At the r2SCAN level, BaCuTe2O7 (Ama2) (at 600 K) shows an a-axis phonon thermal conductivity κph of 3.5 W/m-K, a lattice thermal conductivity along [010] of 1.0 W/m-K and a c-axis lattice thermal conductivity of 2.5 W/m-K.
According to r2SCAN, NbLaNaKO5 (P4/nmm) (T/K = 300) has an a-axis lattice thermal conductivity of a single 100 nm grain of 2.5 W/m-K, a lattice thermal conductivity along the b axis within a single 100 nm grain of 2.5 W/m-K and a lattice contribution to the thermal conductivity along c within one grain of size 100 nm of 1.6 W/m-K.